{"formula": "Hf3MnP4", "sg": "P3m1", "xc": "DFT-r2SCAN", "lowest Γ-point phonon frequency excluding acoustic modes (imaginary reported as negative) [cm^-1]": 88.44}
{"formula": "disodium diselenide", "sg": "No. 2", "measured": "NaSe (Li2O2 type, P63/mmc): density = 3.35 g/cm³", "xc": "DFT-HSE06", "ρ [g/cm³]": 2.999, "avg. NN distance rNN [Å]": 2.665, "lattice constant a [Å]": 4.866, "lattice parameter b [Å]": 5.076, "cell length c [Å]": 5.701, "mean radius of the first coordination shell around the selenium site [Å]": 2.419}
{"formula": "calcium titanium trioxide", "sg": "No. 161", "measured": "CaTiO3 (orthorhombic perovskite, Pnma): smallest direct gap = 3.5 eV (Gamma-Gamma, approximate)", "xc": "DFT-HSE06", "calculated minimum direct band gap [eV]": 4.501}
{"formula": "Nb6Mo3W", "sg": "No. 38", "xc": "PET-OMAD-S (machine-learned potential)", "formation energy [eV atom⁻¹]": -0.1}
{"formula": "Ti4C5", "sg": "I4/m", "xc": "DFT-PBEsol", "calculated Eg [eV]": 0.0}
{"formula": "In3Al2GaP5Bi", "sg": "No. 8", "xc": "DFT-r2SCAN", "harmonic mean of the directional hole effective masses [m₀]": 0.178, "highest Γ-point phonon frequency of the simulation cell [cm^-1]": 427.8, "mixing energy relative to In3Al3P5Bi and In3Ga3P5Bi in the Cm structure [meV per atom]": 1.661}
{"formula": "NbPt", "sg": "No. 123", "xc": "DFT-r2SCAN", "formation energy [eV atom⁻¹]": -0.7}
{"formula": "Ga3Al2P2Sb3", "sg": "No. 160", "xc": "MACE-MPA-0 (machine-learned potential)", "compression modulus [GPa]": 62}
{"formula": "TiPtS3Se", "sg": "P3m1", "xc": "rVV10", "remark": "without LO-TO splitting", "top zone-centre optical mode [cm^-1]": 347}
{"formula": "LiGaSeS", "sg": "No. 24", "xc": "HISS+SOC", "compression modulus [GPa]": 46}
{"formula": "VNO2F6", "sg": "No. 65", "case": "at 4 gigapascals", "xc": "r2SCAN+D3(BJ)", "lattice constant a [Å]": 6.559, "cell length c [Å]": 5.297, "ρ [g/cm³]": 3.236, "avg. NN distance rNN [Å]": 1.574}
{"formula": "VMoSe3Te", "sg": "No. 156", "xc": "vdW-DF2", "net magnetic moment μ [Bohr magnetons per atom]": 0.2}
{"formula": "Rb2NaRhI4Br2", "sg": "C2/m", "xc": "DFT-r2SCAN", "formation energy [eV atom⁻¹]": -1.3}
{"formula": "Ta2W3V4", "sg": "No. 164", "xc": "HISS", "density of electronic states g(E) within roughly 0.2 eV on either side of the Fermi level [states/eV per atom]": 0.855}
{"formula": "MgGaTlSe2Te2", "sg": "No. 5", "xc": "DFT-PBEsol", "electron effective mass [m₀]": 0.18}
{"formula": "Ag4Au2TaNbSe4S4", "sg": "Pmm2", "xc": "DFT (LDA)", "calculated Eg [eV]": 0.9}
{"formula": "Ba4MgSn", "sg": "P4/mmm", "xc": "HISS", "compression modulus [GPa]": 14}
{"formula": "Ba2TaO4", "sg": "No. 139", "case": "at 2 gigapascals", "xc": "DFT-r2SCAN", "lattice constant a [Å]": 4.067, "cell length c [Å]": 13.35, "ρ [g/cm³]": 7.818, "avg. NN distance rNN [Å]": 2.206, "shortest center-to-vertex distance in the Ta coordination polyhedron [Å]": 2.023, "distance from Ta to its farthest first-shell neighbor [Å]": 2.033}
{"formula": "InAl5As6", "sg": "No. 21", "xc": "DFT-r2SCAN", "remark": "doubtful", "electron effective mass [m₀]": 0.33}
{"formula": "SnGe2Si5", "sg": "No. 111", "case": "+2% uniaxial deformation along [001]", "xc": "DFT-PBEsol", "average volume per atom [Å³ per atom]": 22}
{"formula": "InGaAl3As5", "sg": "No. 44", "xc": "r2SCAN+rVV10", "formation energy [eV atom⁻¹]": -0.5}
{"formula": "SrZrP2O8", "sg": "P-3m1", "xc": "SevenNet-0 (machine-learned potential)", "average volume per atom [Å³ per atom]": 15}
{"formula": "K6B2AsP3", "sg": "No. 1", "xc": "MACE-MPA-0 (machine-learned potential)", "average volume per atom [Å³ per atom]": 30}
{"formula": "Pb3Ge7", "sg": "R3m", "case": "on the lattice of Sn3Ge7", "xc": "DFT-PBEsol", "remark": "without LO-TO splitting", "top zone-centre optical mode [cm^-1]": 265}